r2SCAN+rVV10 run on clean amorphous Al₂O₃ surface, top Al atom (originally bonded to 3 O) carrying 1 CH3COO (the surface has 1 H on its O atoms), 1.11 nm² supercell (remark: one patch of a glass that a learned potential made) finished: Bader charge of the Al atom = 2.58 e, total Bader charge of the ligands = -0.88 e, outward displacement of the Al atom = 0.14 Å, length of the Al atom's shortest bond to the surface = 1.71 Å, number of the Al atom's remaining bonds to the surface = 3
r2SCAN+rVV10 run on fivefold-coordinated site on the α-AlF₃ (011̄2) surface, top Al atom (originally bonded to 5 F) carrying 1 NH3, 1.92 nm² supercell finished: Bader charge of the Al atom = 2.64 e, total Bader charge of the ligands = 0.05 e, outward displacement of the Al atom = 0.20 Å, length of the Al atom's shortest bond to the surface = 1.79 Å, number of the Al atom's remaining bonds to the surface = 5